- In-Ga-Zn oxide (amorphous, 1:3:2 metal atomic ratio), O atom (bonded to 1 In and 2 Ga at 1.86 to 2.18 Å), undefected host, quenched structure no. 3: r²SCAN with semicore states (remark: such values missed their lab check; a learned potential made the glass) ¹⁷O quadrupole coupling C_Q (eQV_zz/h) 4.57 MHz